Calculated properties

DFT-r2SCAN predicts that Cr3N4 (P-6m2) has a total magnetic moment per atom of 0.0 μ_B/atom.
DFT-r2SCAN predicts that Ce3BiGe4O16 (C222) (remark: the magnetic order is undecided) has a total magnetic moment per atom of 0.0 μ_B/atom.
r2SCAN+rVV10 gives Tl2S3 (R-3m) a total magnetic moment per atom of 0.0 μ_B/atom.
DFT-PBEsol gives Lu3AgCu2S6 (P31m) a total magnetic moment per atom of 0.0 μ_B/atom.
r2SCAN+rVV10 gives Ca6Sb2Te3 (C2/m) a total magnetic moment per atom of 0.0 μ_B/atom.
DFT-r2SCAN predicts that Ti2TaGa2C2 (R-3m) has a total magnetic moment per atom of 0.0 μ_B/atom.
r2SCAN+U+rVV10 predicts that CuReO4 (P-3) has a total magnetic moment per atom of 0.0 μ_B/atom.
DFT-r2SCAN predicts that Ag2Ga3As4 (P-4m2) has a total magnetic moment per atom of 0.0 μ_B/atom.
DFT-r2SCAN gives K4Mo14N21 (P-6) a total magnetic moment per atom of 0.0 μ_B/atom.
DFT-r2SCAN gives SrTi3O7 (I-4m2) a total magnetic moment per atom of 0.0 μ_B/atom.
r2SCAN+rVV10 predicts that CsYO2 (R-3m) has a total magnetic moment per atom of 0.0 μ_B/atom.
DFT-r2SCAN predicts that Nb2RePtB5 (P-3m1) has a total magnetic moment per atom of 0.0 μ_B/atom.
DFT-r2SCAN predicts that BaZnGaO (P4/nmm) has a total magnetic moment per atom of 0.0 μ_B/atom.
r2SCAN+D4 gives Y2S3 (R-3m) a total magnetic moment per atom of 0.0 μ_B/atom.
DFT-r2SCAN gives CuSO4·H2O (P-1) a total magnetic moment per atom of 0.0 μ_B/atom.
r2SCAN+rVV10 predicts that ErVO4 (I4_1/a) (remark: 4f moments left out) has a total magnetic moment per atom of 0.0 μ_B/atom.